Computed values

r2SCAN meta-GGA predicts that MnFe3Al4 [P4/mmm] has a formation energy from the elements of -0.26 eV per atom.
r2SCAN+rVV10 predicts that LiMgAs [P4/nmm] has a formation energy from the elements of -0.75 eV per atom.
HSE06 hybrid DFT predicts that MgZn3Se4 [I-42m] has a formation energy from the elements of -1.00 eV per atom.
HSE06 hybrid DFT gives AgZnPS4 [Pna21] a formation energy from the elements of -0.47 eV per atom.
r2SCAN meta-GGA predicts that TiNb3O6 [R-3] has a formation energy from the elements of -2.80 eV per atom.
LAK predicts that LiSi2P3 [Cc] has a formation energy from the elements of -0.38 eV per atom.
r2SCAN meta-GGA predicts that CaCo5P3 [Cmcm] has a formation energy from the elements of -0.62 eV per atom.
r2SCAN meta-GGA predicts that Sc4Ir7Si6 [Im-3m] has a formation energy from the elements of -1.13 eV per atom.